DFT results

Crystal & System & Functional & net atomic charge of tellurium in the Hirshfeld scheme [e] & Hirshfeld partial charge on the methyl (Me) ligand [e] & NEt2 ligand charge (Hirshfeld) [e] \\
\hline
gaseous TeMe(NEt2) & name: (diethylamido)(methyl)tellurium & ωB97X-D3(BJ) & 0.17 & -0.04 & -0.13 \\